First-principles data

With PET-OMAD-S (machine-learned potential), we obtain for monoclinic Cd2HgSeTe2 (No. 8) a lowest optical phonon at the zone centre (negative if imaginary) of 23.58 cm⁻¹.
Calculations on a neutral vacant antimony site in tetragonal YCu2Sb2S2O4 (No. 139) (44-atom cell, from the pure elements) with r²SCAN+D3(BJ) yield a defect formation energy of 2.86 eV.